1. NbSn2 (Fddd, orthorhombic): DFT-PBEsol total magnetic moment per atom 0.0 μB per atom
2. luzonite Ga3AlAs4 (P-43m): DFT-r2SCAN total magnetic moment per atom 0.0 μB per atom
3. PrOs2Si2 (I4/mmm, tetragonal): DFT-r2SCAN (remark: 4f moments left out) total magnetic moment per atom 0.0 μB per atom
4. Hf2CN (R-3m, rhombohedral): DFT-r2SCAN total magnetic moment per atom 0.0 μB per atom
5. Ti3ZnN (Cmcm, orthorhombic): DFT-r2SCAN total magnetic moment per atom 0.0 μB per atom
6. CaBe2As2 (P-3m1, trigonal): DFT-r2SCAN total magnetic moment per atom 0.0 μB per atom
7. MoFeP (Pnma): DFT-PBEsol total magnetic moment per atom 0.0 μB per atom
8. Cd4Te2SeS (I-4): DFT-r2SCAN total magnetic moment per atom 0.0 μB per atom